DFT results

| compound | space group | method | result |
|---|---|---|---|
| hexagonal Ni₇Sc₃B₂ | P6₃/mmc, #194 | r2SCAN meta-GGA | colour CIELAB (L*) 81; colour CIELAB (a*) 1; colour CIELAB (b*) 6; colour CIELAB (C*) 6 |
| tetragonal Ni₅Fe₄ | I4/mmm, #139 | r2SCAN meta-GGA | net magnetic moment 1.7 μB/atom |
| tetragonal NaRbF₂ | P4/nmm, #129 | HSE06 hybrid DFT | computed band gap 7.8 eV |
| monoclinic C₁₂H₂₂ClNO₄ | P2₁, #4 | r²SCAN+rVV10 | distance to the next valence band 0.00 eV |